| compound | case | theory | remark | charge on the molybdenum centre in the product by Hirshfeld partitioning [e] |
|---|---|---|---|---|
| the gas-phase reaction Mo(CO)5 + SiH(OSiH3)3 → MoH(Si(OSiH3)3)(CO)5 | second reactant: a molecular model of a hydride; surface modeled: silica | ωB97X-D3(BJ) | the bond is only partly broken in the product | 0.17 |